Calculated properties

1. Mg7Pt2Au2 [Imm2]: r2SCAN heat of formation -0.64 eV/atom
2. YHfNi [No. 63]: r2SCAN average volume per atom 22.0 Å³/atom